Formula & System & Functional & Remark & ΔBE(Hf 4f) vs. defect-free bulk [eV] \\
\hline
hafnon (HfSiO$_4$) & Sc$_{Hf}$, charge -1, atom: Hf with 8 O at 2.07 to 2.29 Å, 3.6 Å from the defect & PBEsol ΔSCF on r2SCAN geometries & such values missed their lab check, which had only other elements; the frozen core may make Hf's shifts 10 to 20% too large & -0.36 \\